{"formula": "In3GaTe4", "sg": "I-42m", "case": "(100) surface, 12.4 Å film", "xc": "GGA-PBEsol", "mean nearest-neighbour distance [Å]": 2.858, "film thickness (nucleus to nucleus) [Å]": 11.23, "separation of the closest pair of atoms [Å]": 2.627}
{"formula": "Sn2GeSeTe2", "sg": "P3m1, no. 156", "xc": "AM05", "remark": "doubtful: it includes the strain energy of another functional's geometry", "E_form [eV/atom]": -0.24}
{"formula": "YSc7N8", "sg": "C2/m, no. 12", "xc": "PET-OMat-S (machine-learned potential)", "incompressibility [GPa]": 187}
{"formula": "HfTiN(010) surface", "sg": "Cmmm, no. 65", "case": "d_slab = 7.5 Å", "xc": "GGA-PBEsol", "surface energy [J/m2]": 2.82}